Computed values

[r²SCAN + spin-orbit coupling] SO3 in P2_1/c, electron transport: Seebeck coefficient α for a doping density of 1e+21/cm³ at 300 K = -25 μV/K
[DFT (r2SCAN)] Na2CrF8 in C2/m: net spin moment = 0.0 μB/atom
[DFT (r2SCAN)] Au2Pd7Sr3 in R-3m, 197Au Mössbauer parameters: quadrupole splitting (QS) at the Au site = -2.69 mm/s, main component Vzz of the EFG tensor at Au = -25.4 ×10²¹ V/m², gold electric field gradient (EFG) asymmetry parameter = 0.00
[hybrid DFT (HSE06)] Cr3Co3Te2O16 in Cm: calculated energy gap = 1.3 eV